Simulation summary

GeSn4C (Imm2) by PBE -> density of states within about 0.2 eV of the Fermi level 0.276 states/eV per atom
Ti2TaN3 (Immm) by LAK -> density of states within about 0.2 eV of the Fermi level 0.396 states/eV per atom
Ti2PtPdSi4 (Pm), +2% uniaxial strain along [010] by r²SCAN -> density of states within about 0.2 eV of the Fermi level 0.379 states/eV per atom, energy relative to the unstrained cell 1.696 meV/atom, uniaxial stress, positive in tension 2.013 GPa
α-LiBi, +1.6% uniaxial strain along [100] by LDA (VWN)+SOC -> density of states within about 0.2 eV of the Fermi level 0.328 states/eV per atom, mean Fermi velocity 11.29 10⁵ m/s
PdPtSi2 (Pmn21), +1% biaxial strain in the (001) plane by PBE -> density of states within about 0.2 eV of the Fermi level 0.262 states/eV per atom, energy relative to the unstrained cell 1.918 meV/atom, mean in-plane stress, positive in tension 2.178 GPa
CaNi2P2 (I4/mmm), +3.6% uniaxial strain along [001], other dimensions held by WC -> density of states within about 0.2 eV of the Fermi level 0.473 states/eV per atom
Ni3Ag3Sn2 (P4mm), +4.5% shear strain between [110] and [001] by PBEsol -> density of states within about 0.2 eV of the Fermi level 0.585 states/eV per atom, energy relative to the unstrained cell 4.951 meV/atom, shear stress 2.199 GPa
ZrTaCN (P4/mmm) by r²SCAN -> density of states within about 0.2 eV of the Fermi level 0.314 states/eV per atom, mean Fermi velocity 9.138 10⁵ m/s
PtNiGeSi (Pmc21) by PBEsol -> density of states within about 0.2 eV of the Fermi level 0.241 states/eV per atom
Sn (Ia-3) by PBE -> density of states within about 0.2 eV of the Fermi level 0.257 states/eV per atom
MgCuPCl (R3m) by r2SCAN+D3(BJ) -> density of states within about 0.2 eV of the Fermi level 0.256 states/eV per atom, mean Fermi velocity 6.374 10⁵ m/s
Ti2ZrS3Se3 (P3m1), +4.5% uniaxial strain along [1-100] by r²SCAN (remark: doubtful) -> density of states within about 0.2 eV of the Fermi level 0.106 states/eV per atom